Calculated properties

With rigid-ion Morse (force field), we obtain for ordered Mg<sub>0.5</sub>Zn<sub>0.5</sub>O (space group R3m, No. 160) (external pressure of 4 GPa) an atomic volume of 12 Å3/atom. Calculations on ZrNb<sub>2</sub>N (space group P4/nmm, No. 129) with HSE (remark: without LO-TO splitting) yield a maximum zone-center phonon frequency (no LO-TO splitting) of 556 cm-1. Calculations on CoAu<sub>3</sub> (space group P4/mmm, No. 123) with MACE-MPA-0 (machine-learned potential) (remark: not the ground state) yield a compression modulus of 144 GPa. Calculations on Sn4Se7S (space group R3m) with MACE-MPA-0 (machine-learned potential) yield a compression modulus of 34 GPa. Calculations on MgRuPdIn (space group F-43m, No. 216) ((111) in-plane biaxial strain of -2.4%) with r²SCAN yield a length of lattice vector a of 6.281 angstrom, a density ρ of 9.300 g/cm³, a mean nearest-neighbour (NN) spacing of 2.692 angstrom, a minimum first-shell coordination distance d<sub>min</sub> of In of 2.699 angstrom, a longest center-to-vertex distance in the In coordination polyhedron of 2.783 angstrom and an out-of-plane strain ε<sub>⊥</sub> for the (111) orientation of 1.716 %. Calculations on Sr<sub>6</sub>S<sub>5</sub>Se (space group C2/m, No. 12) with DSH yield a computed minimum vertical band gap of 4.675 eV. Calculations on TiTa2W3 (space group P-3m1) with r²SCAN yield a ρ(300 K) of 19 μΩ·cm. Calculations on PtSi (platinum silicide) (space group P4/nmm, No. 129) with r²SCAN yield a density of electronic states g(E) within roughly 0.2 eV on either side of the Fermi level of 0.128 states/eV per atom, an arithmetic mean of the Voigt and Reuss shear moduli of 86.95 GPa, a Young's modulus E in the Hill approximation of 227.1 GPa, an elastic stiffness c11 of 250.7 GPa, an elastic stiffness c12 of 157.9 GPa and an elastic stiffness c13 of 133.6 GPa. With BEEF-vdW, we obtain for Nb<sub>3</sub>Mo<sub>3</sub>PtAl (space group R3, No. 146) (remark: doubtful: the average over energy may be far from the value at the Fermi level itself, and can even change the other way) a density of electronic states g(E) within roughly 0.2 eV on either side of the Fermi level of 1.256 states/eV per atom. With GGA-PBEsol, we obtain for SnZrCl<sub>6</sub> (space group R-3, No. 148) an atomic volume of 27 Å3/atom. Calculations on ScHfN<sub>2</sub> (space group R-3m, No. 166) with PET-MAD-S 1.6 (machine-learned potential) yield a lowest ω<sub>opt</sub>(Γ) (< 0 if imaginary) of 183.1 cm-1. With PET-OMat-S (machine-learned potential), we obtain for TaPt<sub>3</sub> (space group Fmmm, No. 69) a highest Γ-point phonon frequency of the simulation cell of 174.5 cm-1. Calculations on YPd2Ge2 (space group I4/mmm) (+1% uniaxial strain along [100]) with PET-OMat-S (machine-learned potential) yield an atomic volume of 19 Å3/atom. With r²SCAN, we obtain for CsK2Cl3 (space group P-3m1) a formation energy per atom of -2.2 eV per atom. With GGA-PBEsol, we obtain for MgIn<sub>2</sub>Te<sub>4</sub> (magnesium indium telluride) (space group I-42m, No. 121) (remark: doubtful) an orientationally averaged electronic relative permittivity ε<sub>r</sub>,∞ of 9.673 and a n<sub>avg</sub> (long-wavelength limit, mean over directions) of 3.110. Calculations on Sc<sub>3</sub>GeS<sub>2</sub> (space group P-3m1, No. 164) with r²SCAN yield a c-axis resistivity–mean free path product of 26.49 10⁻¹⁶ Ω m².